Calculated properties

## Ga3P2N, free-standing 2D crystal
HSE03 results
calculated smallest direct gap: 2.061 eV